DFT results

## zinc-blende BP (space group F-43m), Ta on B's site, charge +2, Ta relaxed off the site
r2SCAN + T-matrix results
remark: not checked against measurements
phonon frequency at the scattering resonance: 3.0 THz

## zinc-blende InP, C-on-P substitution (CP), charge state -1
r2SCAN + T-matrix results
remark: not checked against measurements; the defect's scattering is probably a little low; a weak resonance can come from the cell's size
phonon frequency at the scattering resonance: 3.0 THz

## α-Al2O3, In-on-Al substitution (InAl), net charge -2, off-centre In in the optimised geometry
PBEsol (partly with r2SCAN force constants) + T-matrix results
remark: not checked against measurements; the defect's scattering is probably a little low; a weak resonance can come from the cell's size
phonon frequency at the scattering resonance: 3.1 THz

## c-Si, substitutional Nb (NbSi), net charge +1, off-centre Nb in the optimised geometry
HSE06 (partly with r2SCAN force constants) + T-matrix results
remark: not checked against measurements; from a small supercell, whose images affect the defect strongly
phonon frequency at the scattering resonance: 3.0 THz

## wurtzite GaN (space group P63mc), interstitial H, charge +1
r2SCAN + T-matrix results
remark: not checked against measurements; the defect's scattering is probably a little low; a weak resonance can come from the cell's size; rough, as an atom is too loosely held to be harmonic
phonon frequency at the scattering resonance: 2.6 THz

## 3C-SiC, F interstitial (F_i), charge state +1
HSE06 (partly with r2SCAN force constants) + T-matrix results
remark: not checked against measurements; the defect's scattering is probably a little low; a weak resonance can come from the cell's size; from a small supercell, whose images affect the defect strongly; rough, as an atom is too loosely held to be harmonic
phonon frequency at the scattering resonance: 2.3 THz

## zinc-blende Ge0.5Si0.5, Pb-on-Si substitution (PbSi), ordered structure, neutral charge state
PBEsol (partly with r2SCAN force constants) + T-matrix results
remark: not checked against measurements; the real, disordered material conducts heat much less well
phonon frequency at the scattering resonance: 1.5 THz

## C (space group Fd-3m), interstitial As, charge +1, 2 unpaired electrons
PBEsol (partly with r2SCAN force constants) + T-matrix results
remark: not checked against measurements; leaves out scattering by the defect's spin or reorientation; from a small supercell, whose images affect the defect strongly
phonon frequency at the scattering resonance: 6.2 THz

## B1 N1 (space group F-43m), P interstitial (P_i), charge state +1
HSE06 (partly with r2SCAN force constants) + T-matrix results
remark: not checked against measurements; the defect's scattering is probably a little low; a weak resonance can come from the cell's size
phonon frequency at the scattering resonance: 5.7 THz

## rutile SnO2 (space group P42/mnm), Mo-on-Sn substitution (MoSn), charge state +2
HSE06 (partly with r2SCAN force constants) + T-matrix results
remark: not checked against measurements; the defect's scattering is probably a little low; a weak resonance can come from the cell's size; the change in the bonds probably reaches beyond the atoms calculated
phonon frequency at the scattering resonance: 1.7 THz

## zinc-blende AlAs (space group F-43m), Ni interstitial (Ni_i), charge-neutral
r2SCAN + T-matrix results
remark: not checked against measurements
phonon frequency at the scattering resonance: 1.9 THz